Formula  Space group  System  Functional  Density of states within about 0.2 eV of the Fermi level [states/eV per atom]
YZn4Ga2  Cmmm  (110) surface, 11.6 Å film  r2SCAN  0.332